| Formula | Case | Method | Hirshfeld charge on the Rh in the first product [e] | O-H distance (new bond in the second product) [Å] | O-H Mayer bond order (new bond in the second product) | Hirshfeld charge on the O in the second product [e] |
|---|---|---|---|---|---|---|
| the gas-phase abstraction Rh(EtCp)(chd) + OH → Rh(cyclo[CH2CHCHCHCHCH])(EtCp) + H2O | chd: 1,3-cyclohexadiene | ωB97X-D3(BJ) | 0.30 | 0.96 | 1.00 | -0.33 |